Simulation summary

Ge(100)-(2×1), with one H on each dimer atom, after adsorbing 1.6 O per nm², removal of one surface atom as GeO(g), 1.28 nm² cell by r2SCAN+rVV10 (remark: not checked against measurements; a rebuilt layer, which a real surface needn't reach; an upper bound) -> E_rem, lowest value among the sites found, any ligands sourced from the surface 3.89 eV